First-principles data

monoclinic (P21/c) Hf0.5Zr0.5O2 with Ba on 6.25% of the cation sites and Nb on 12.5% of the cation sites, stress-free, one quasi-random Hf13Zr13Nb4Ba2O64 cell by r2SCAN+rVV10 (remark: the monoclinic phase is strongly distorted) -> Q_Bader(Nb), mean 2.86 e, Q_Bader(Hf), mean 2.72 e, Q_Bader(Zr), mean 2.68 e, Q_Bader(Ba), mean 1.56 e, Q_Bader(O), mean -1.33 e